DFT results

| formula | symmetry | system | method | result |
|---|---|---|---|---|
| WC-type TaC | - | - | PBEsol | electronic density of states near the Fermi level (within about 0.2 eV) 0.843 states/eV per atom; Fermi-surface average of v_F 3.632 10⁵ m/s |
| trigonal Cs₂BaZrS₄ | P3̄m1 | at 1 GPa | PBE | electronic density of states near the Fermi level (within about 0.2 eV) 0.949 states/eV per atom |
| TiN | - | +1.5% biaxial strain in the (001) plane, other dimensions held | PBEsol | electronic density of states near the Fermi level (within about 0.2 eV) 0.421 states/eV per atom; Fermi-surface average of v_F 7.069 10⁵ m/s; ΔE vs. the undeformed cell 9.178 meV per atom; mean in-plane stress (negative in compression) 10.48 GPa |
| Zr2CO | R-3m | at 7.5 GPa | LDA | electronic density of states near the Fermi level (within about 0.2 eV) 0.277 states/eV per atom; Fermi-surface average of v_F 7.421 10⁵ m/s |